Within r²SCAN, ZrTi5C3 (space group C2/m) is found to have a mean net atomic charge of Zr from Bader analysis of 1.29 e, a mean net atomic charge of Ti from Bader analysis of 1.19 e and a mean net atomic charge of C from Bader analysis of -2.42 e.